crystal	space group	system	functional	⁶⁹Ga quadrupolar coupling constant CQ [MHz]	η	Voronoi spin population of the atom [electrons]	Ns↑ − Ns↓ in the atom's PAW sphere [electrons]	Np↑ − Np↓ in the atom's PAW sphere [electrons]	atomic d spin population ρd (PAW sphere) [electrons]
wurtzite gallium nitride	P63mc	Ga_N, charge -1, spin 1/2, about Cs symmetry, nucleus: Ga with 4 Ga at 2.20 to 2.26 Å, part of the defect and with the most spin	HSE	78.3	0.02	0.337	0.002	0.240	0.005